Calculated properties

gaseous IrClBr2⁻, doublet, anion of: dibromochloroiridium
functional: ωB97M-V//ωB97X-D3(BJ)
remark: a ground state's spin is unsure
ΔEel(doublet → quartet): 0.09 eV

isolated Co⁰–Ta⁰ atom pair, lowest electronic state found, relative to the separate atoms
functional: scalar-relativistic r2SCAN
remark: not checked against measurements
potential energy of interaction with the atoms 0.3 Å apart: 10741.9 eV
potential energy of interaction with the atoms 0.35 Å apart: 7099.8 eV
potential energy of interaction with the atoms 0.4 Å apart: 4783.4 eV
potential energy of interaction with the atoms 0.45 Å apart: 3320.7 eV
potential energy of interaction with the atoms 0.5 Å apart: 2371.0 eV
potential energy of interaction with the atoms 0.6 Å apart: 1269.6 eV

fluorite-type cobalt disilicide (Fm3̄m), diffusion of the Ga(Co)-Vac(Co) complex, path: the lowest for long-range travel
functional: r²SCAN
remark: not checked against measurements
lowest eigenvalue of the saddle-point elastic dipole tensor relative to the orientation-averaged ground state (positive for lattice expansion): 5.8 eV
intermediate principal value of the saddle-point elastic dipole tensor relative to the orientation-averaged ground state (positive = expansive): 11.2 eV
largest eigenvalue of ΔPij = Pij(saddle) − ⟨Pij(ground state)⟩ averaged over orientations (positive for lattice expansion): 12.6 eV

reaction Ni(CH2CHCH2)2(g) + 3 AlH(CH3)2(g) → NiAl3(s) + 6 C2H2(g) + 19/2 H2(g)
functional: rev-vdW-DF2
remark: this method missed its lab check, putting depositions too far uphill
reaction energy from total electronic energies: 12.67 eV
Gibbs free energy of reaction at 200 °C and 1 bar partial pressure of each gas: 4.58 eV
Gibbs free energy of reaction at 300 °C and 1 bar partial pressure of each gas: 3.24 eV
Gibbs free energy of reaction at 400 °C and 1 bar partial pressure of each gas: 1.88 eV

gas-phase reaction AlH2(hfac) → Al(hfac) + H2, hfac: hexafluoroacetylacetonate
functional: RPBE//PBE0-D3(BJ)
remark: not checked against measurements
reaction enthalpy at 298 K: 107.1 kJ/mol

iron (Fe) (Im3̄m), interstitial C, ferromagnetic, most stable site, C next to 6 Fe, C taken from diamond
functional: r2SCAN on rescaled RPBE geometries
remark: the same calculation in RPBE missed its lab check on heats of solution; this functional tends to overestimate metals' moments
E_sol (no ZPE): 0.49 eV

Pt(111) clean surface, reaction Mo(CO)6 → Mo(CO)5* + CO* (dissociative adsorption), 1.07 nm² cell
functional: transition-state theory on r2SCAN+rVV10
remark: this method missed its lab check on barriers; its electronic state is in doubt
base-10 logarithm of the rate constant (s⁻¹) at 100 °C, with the adsorbed state as the initial state: 11.9

hydroxylated α-Al₂O₃(0001) (15.3 nm⁻² bridging OH) with 5.8 nm⁻² adsorbed HF, 1.37 nm² cell
functional: r2SCAN+rVV10
remark: a rebuilt layer, which a real surface needn't reach
nbb,broken per simulation cell: 16